DFT results

crystal; space group; system; theory; sub-direct-gap refractive index n(589 nm); refractive-index anisotropy Δn at 589 nm (when below the direct energy gap)
Ba2CaB2N4; R-3m; gap: HSE06, wavelength: 589, thickness: 500; r²SCAN with independent particles and HSE06's gap, at 589 nm; 2.12; 0.043
Cs2KYH6; Fm-3m; gap: HSE06, wavelength: 589, thickness: 500; r²SCAN with independent particles and HSE06's gap, at 589 nm; 1.75; 0.000
NaLiCa2Mn2V4(PO4)6; P1; gap: HSE06, wavelength: 589, thickness: 500; r²SCAN+U with independent particles and HSE06's gap, at 589 nm; 1.76; 0.017
In3AlO6; R-3; gap: HSE06, wavelength: 589, thickness: 500; r²SCAN with independent particles and HSE06's gap, at 589 nm; 1.97; 0.016
KTaMoO6; Cc; gap: HSE06, wavelength: 589, thickness: 500; r²SCAN with independent particles and HSE06's gap, at 589 nm; 2.05; 0.048
lithium fluoride (LiF); -; gap: HSE06, wavelength: 589, thickness: 500; r²SCAN+rVV10 with independent particles and HSE06's gap, at 589 nm; 1.39; 0.000
Bi12In19IrO48; R-3; gap: own, wavelength: 589, thickness: 500; r²SCAN with independent particles and r²SCANh's gap, at 589 nm; 2.31; 0.002
Sr6Ce2O9; Cmcm; gap: HSE06, wavelength: 589, thickness: 500; r²SCAN with independent particles and HSE06's gap, at 589 nm; 1.90; 0.018
Ba4SrH4(CN2)3; P4/mbm; gap: HSE06, wavelength: 589, thickness: 500; r²SCAN with independent particles and HSE06's gap, at 589 nm; 1.96; 0.168
CsKAgNbS4; C2/c; gap: HSE06, wavelength: 589, thickness: 500; r²SCAN with independent particles and HSE06's gap, at 589 nm; 2.29; 0.140